GGA-PBEsol run on isolated Ir adatom on 1 ML pseudomorphic Cu/Ir(111) (remark: not checked against measurements; it's partly embedded in the top layer; the added element's arrangement is assumed) finished: hopping diffusion barrier in the easiest direction = 0.720 eV, barrier for exchange with a surface atom = 0.200 eV
RPBE//r²SCAN+rVV10 run on H-covered ZrN(100) at a coverage of 4.8 H atoms/nm², starting from the clean surface, reaction H(g) → H(surface), 0.84 nm² cell (remark: not checked against measurements; a rebuilt layer, which a real surface needn't reach) finished: mean reaction energy (from zero up to this coverage) = -2.17 eV
G0W0@ωB97X-D3(BJ)//ωB97X-D3(BJ) run on gaseous Ge(OEt)3, name: triethoxogermanium (remark: not checked against measurements) finished: binding energy of occupied level 1 (counted from the highest, with levels of like energy grouped) = 8.4 eV, binding energy of occupied level 2 (counted from the highest, with levels of like energy grouped) = 10.2 eV, binding energy of occupied level 3 (counted from the highest, with levels of like energy grouped) = 10.5 eV, binding energy of occupied level 4 (counted from the highest, with levels of like energy grouped) = 11.0 eV, binding energy of occupied level 5 (counted from the highest, with levels of like energy grouped) = 11.3 eV, binding energy of occupied level 6 (counted from the highest, with levels of like energy grouped) = 11.8 eV
HSE06 on r²SCAN+rVV10 geometries run on wurtzite ZnO with Be on 25% of the cation sites, (0001) film at +3% biaxial strain, one quasi-random Zn36Be12O48 cell, lowest unconstrained path found for polarization reversal in 48 formula units (remark: not checked against measurements) finished: switching barrier = 35.9 meV per formula unit